In2AlGaO6 (space group Cm) / PBE+D3(BJ) (remark: doubtful: it includes the strain energy of another functional's geometry) / ΔH_mix relative to InGaO3 (Cm) and InAlO3 (Cm): 6.715 meV per atom